Simulation summary

gallium(III) arsenide (GaAs) (F4̄3m, cubic), ordered alloy with carbon at a site fraction x = 1/8 on the gallium sublattice, neutral Ga7CAs8 cell of symmetry F-43m, in tension along [111], other stresses relaxed
functional: DFT-r2SCAN
remark: the structure may change to another form before the highest stress; run without spin, though a magnetic state lies lower at the highest stress
transverse strain ε_[11̄0] under an applied tensile strain of 11.6%: -1.6 %
transverse strain ε_[11̄0] under an applied tensile strain of 11.9%: -1.7 %
transverse strain ε_[11̄0] under an applied tensile strain of 12.5%: -1.6 %
transverse strain ε_[11̄0] under an applied tensile strain of 15%: -1.7 %
transverse strain ε_[11̄0] under an applied tensile strain of 17.5%: -1.7 %
transverse strain ε_[11̄0] under an applied tensile strain of 20%: -1.8 %

otherwise H-covered Si(001)-2×1, reaction GeH2* → Ge* + H2(g) (elimination from an adsorbed fragment; the group's H leaves with one of its own H atoms) bridging neighbouring atoms of two dimers in one row (Si and Si), 2.36 nm² cell
functional: r2SCAN+rVV10
remark: not checked against measurements
net reaction energy to the desorbed, separated products: 0.67 eV
reaction energy, final state = products on the surface before desorption: 0.65 eV
desorption energy of the gaseous product: 0.02 eV

ferroelectric LiNbO3 (R3c), interstitial W
functional: DFT-HSE06
remark: a lower state may be missing; an unsure finite-size correction; the guest may have taken a host atom's site; this method missed its lab check on levels
zero-phonon transition energy for hole capture by the q = +5 defect: 3.30 eV
reorganisation energy λ for hole capture by a centre of charge +5: 1.34 eV
average phonon energy ⟨ħω⟩ for hole trapping at a defect of charge +5: 79 meV
S (Huang–Rhys, lower bound) for h⁺ capture at q = +5: 17.0
ΔEb (classical, nonradiative hole capture, q = +5): 0.72 eV
peak emission energy Eem for hole capture at charge +5 (if radiative): 1.96 eV

2-atom tungsten cluster on the (111) surface of iridium, lowest form found, unreacted with the surface
functional: r2SCAN+rVV10
remark: this method missed its lab check
energy gain per atom on clustering of isolated adatoms (positive if clustering is favorable): -0.13 eV
ΔE for detaching one adatom to infinite separation on the surface: -0.26 eV
energy per atom above the bulk-metal reference: 1.82 eV
cohesive energy per atom of the adsorbed cluster, including its bonding to the surface, vs. free atoms (positive = bound): 6.53 eV

Rh (Fm-3m), I trapped at a vacancy, I next to 12 Rh, including the vacancy's formation, I taken from I2 gas
functional: r2SCAN+rVV10 on rescaled r2SCAN geometries
remark: not checked against measurements
solution energy without ZPE correction: 2.25 eV
energy of solution corrected for zero-point vibrations using r2SCAN frequencies: 2.27 eV

RuO₃(OH)(ads) → RuO₄(ads) + H(ads) on the Ru(101̄1) surface
functional: RPBE//rev-vdW-DF2
remark: a bond is so stretched that an adsorbate may be little more than its pieces; the barrier may be far too high, as the path may not begin at the reactant's lowest pose
barrier height from the adsorbed reactant to the transition state: 1.52 eV

H-loss channel forming GeHBr₂⁻ in DEA to gaseous GeH₂Br₂
functional: PBE0-D3(BJ)//ωB97X-D3(BJ)
remark: not checked against measurements
thermochemical reaction threshold ΔE(0 K): 0.15 eV

rock-salt magnesia, carbon-for-oxygen substitution, charge +3, spin 1/2, about Cs symmetry, nucleus: O with 6 Mg at 1.90 to 2.20 Å, 3.09 Å from the atom with the most spin, mean of 2 alike
functional: r2SCAN on HSE06 geometries
remark: this charge is never the stable one
¹⁷O quadrupolar coupling constant CQ: 0.69 MHz
Voronoi spin population of the atom: 0.008 electrons

threefold-coordinated Si atom bonded to two Si and one O, close to the SiO₂/Si(001) interface, 1.2 Å into the Si from interface 1, total charge 0, reaction: Si-H + H2O → Si-OH + H2
functional: r2SCAN+rVV10 + transition-state theory with a kT/h prefactor
remark: one path at one site in one model; the products have a lower arrangement; not checked against measurements
zero-point-corrected log10 of the reverse reaction rate in s⁻¹ at 125 °C: -0.4
zero-point-corrected log10 of the reverse reaction rate in s⁻¹ at 400 °C: 5.3

bare rutile GeO2(110), recoil ejection of O from the surface, kick along the outward normal to the O atom, which has 2 O-Ge bonds to the surface and is outermost, 1.07 nm² cell at 0 K
functional: RPBE on r2SCAN geometries
remark: not checked against measurements
ΔE for removal of neutral O to infinity (all atoms frozen): 5.72 eV

LuIrGe (Pnma, orthorhombic), r2SCAN structure, axes b < a < c
functional: DFT-r2SCAN
average carrier speed at the Fermi level: 4.13 ×10⁵ m/s

one fluorine atom incorporated substitutionally on the silicon sublattice of TiSi₂ (C54 phase) 2.8 Å below the Si/Ti-terminated (131) surface, axes a < b < c
functional: rev-vdW-DF2
remark: this method missed its lab check on pure metals
formation energy of substitutional F on the Si site relative to HF(g) − 1/2 H₂(g) and Si(s): 1.78 eV
energy of the impurity at this site relative to the same kind of site 4.6 Å deep (negative means more stable here): -0.12 eV

the reaction Al(C2H5)3Cl* + Cu* → Al(C2H5)2Cl* + Cu(C2H5)* on Al-terminated θ-CuAl2(001)
functional: harmonic transition-state theory on r2SCAN+rVV10//rev-vdW-DF2
remark: the same calculation in rev-vdW-DF2 missed its lab check on barriers; the path may rise further; only an estimate, as no saddle converged
log10 of the reverse rate constant in s⁻¹ at 300 °C, per site at unit coverages: 4.5

symmetric Σ11 (113)/[11̄0] tilt boundary in FCC Cu
functional: DFT-PBEsol
remark: not checked against measurements
work of separation (W_sep): 3.52 J/m2

gas-phase reaction AlMe2(OiPr) → AlMe(OiPr) + Me
functional: a collision-limit estimate on ωB97M-V//PBE0-D3(BJ)
remark: not checked against measurements
log10 of the upper-bound first-order rate constant (s⁻¹) in the high-pressure limit at 200 °C: -21.3
log10 of the upper-bound first-order rate constant (s⁻¹) in the high-pressure limit at 300 °C: -14.4
log10 of the upper-bound first-order rate constant (s⁻¹) in the high-pressure limit at 400 °C: -9.6

AlMe3 adsorbed on fluorinated wurtzite ZnO(10-10), with 11.9 F per nm², coverage 0.75 per nm², intact
functional: HSE06-D3//r2SCAN+rVV10
remark: not checked against measurements; the surface is metastable, as it has a lower form; a bond of the surface opens
ΔE_ads relative to ½ Al2(CH3)6(g): -1.08 eV

a-InGaZnO₄ at a low density of 4.75 g/cm³, Ga atom (bonded to 4 O; 3.75 Å from the defect) at an O vacancy holding one H (charge +1; as H on metal; the missing O was bonded to 2 In and 1 Ga; nearest metals Ga at 1.8 Å, In at 2.3 Å, In at 2.4 Å, Ga at 3.3 Å and Zn at 3.4 Å)
functional: HSE06 on r2SCAN geometries
remark: such values missed their lab check; a learned potential made the glass
nuclear quadrupole coupling constant C_Q of ⁷¹Ga: 25.8 MHz

bare TiN(100), ordered monolayer of the phosphonic acid C12H27O3P (R-PO(OH)2 → RPO3* + H2, R = dodecyl), 3.74 molecules per nm², 1 per cell
functional: r2SCAN+rVV10 on rev-vdW-DF2 geometries
remark: this kind of calculation missed its lab check; such changes were mostly too negative
ΔΦ: 0.84 eV

indium zinc oxide (amorphous, 1 In per 5 Zn), In atom (neighbours O at 2.13, 2.15, 2.17, 2.23, 2.32 and 2.36 Å; nearest metal Zn at 3.15 Å; 5.19 Å from the defect) at an O vacancy holding one H (charge 0; as H on metal; the missing O was bonded to 1 In and 2 Zn; nearest metals In at 1.7 Å, Zn at 2.2 Å, Zn at 2.5 Å, Zn at 2.6 Å and Zn at 3.1 Å)
functional: HSE06 on r2SCAN geometries
remark: a learned potential made the glass; this form is never the stable one in HSE06
s-orbital spin population in the atom's PAW sphere: 0.000 electrons
p contribution to the atom's net spin in its projector augmented-wave (PAW) sphere: 0.000 electrons
d-orbital spin population in the atom's PAW sphere: 0.001 electrons

isolated neutral Si–Cl diatomic system, lowest electronic state found, the interaction energy over the bare nuclei's repulsion
functional: scalar-relativistic r2SCAN
remark: not checked against measurements
φ(r = 0.9 Å): 0.0267
φ(r = 1 Å): 0.0200
φ(r = 1.1 Å): 0.0142
φ(r = 1.2 Å): 0.00947
φ(r = 1.3 Å): 0.00580
φ(r = 1.4 Å): 0.00308

CH₂OH(ads) → HCHO(ads) + H(ads) on the Mo(110) surface
functional: harmonic transition-state theory on rev-vdW-DF2
remark: this method missed its lab check on barriers
base-10 logarithm of the forward reaction rate constant in s⁻¹ at 200 °C: 7.8
base-10 logarithm of the forward reaction rate constant in s⁻¹ at 300 °C: 8.7
base-10 logarithm of the forward reaction rate constant in s⁻¹ at 400 °C: 9.4
log10 of the reverse rate constant in s⁻¹ at 300 °C, per site at unit coverages: -2.8

amorphous SiO₂ with 4.1×10¹⁴ OH/cm², reaction O-H* + MoCl5 → O-MoCl4* + HCl at a full inhibitor layer of butylphosphonic acid (bound by BuPO3H2 + OH* → PC4H10O3* + H2O; 3.4 per nm²), 1.45 nm² cell, gas at 10 Pa
functional: transition-state theory on HSE06-D3(BJ)//r2SCAN+rVV10
remark: not checked against measurements; a higher saddle may lie on the way; from a constrained structure, not a true saddle; one patch of a glass that a learned potential made; the slab has a lower form; with estimated vibrations
log10 of the site-normalized net reaction rate in s⁻¹ at 250 °C, with competing channels neglected: -23.6
log10 of the site-normalized net reaction rate in s⁻¹ at 400 °C, with competing channels neglected: -18.5
log10 of the site-normalized net reaction rate in s⁻¹ at 550 °C, with competing channels neglected: -15.2

aqueous ligand substitution [MoF₃(H₂O)₃] + F⁻ → [MoF₄(H₂O)₂]⁻ + H₂O
functional: r2SCAN-D4/SMD//B3LYP-D4 with no outer waters
remark: the same calculation in ωB97M-V/SMD missed its lab check; the method's mean absolute error on like measurements is 8.8 log units
binding constant expressed as log10 K at 25 °C: 14.3

a free-standing (001) film of 7 cation layers cut from monoclinic (P21/c) ZrO2, bare
functional: one-shot HSE06 on r2SCAN+rVV10 orbitals and geometries
remark: not checked against measurements; the k-mesh can miss a band edge
two-surface average ionization energy (IE): 8.07 eV
EA (average of both surfaces): 2.92 eV
theoretical band gap (counting any surface states): 5.15 eV